Simulation summary

low-density a-InGaZnO4 model with ρ = 4.75 g·cm⁻³, Ga atom (bonded to 5 O; 3.21 Å from the defect) at an O vacancy (charge +2; the missing O was bonded to 2 In and 1 Zn; nearest metals In at 2.2 Å, Zn at 2.3 Å, In at 2.4 Å, Ga at 3.2 Å and In at 3.5 Å) by DFT-r2SCAN (remark: not checked against measurements; a learned potential made the glass; includes a lasting rearrangement of the glass; without the cell's charged background, about 0.2 eV higher per unit of positive charge; with the core hole its sign may differ) -> initial-state Ga 1s binding-energy shift (relative to its element's mean in the defect-free film) 0.45 eV, initial-state Ga 1s binding-energy shift (relative to the same atom without the defect) 0.31 eV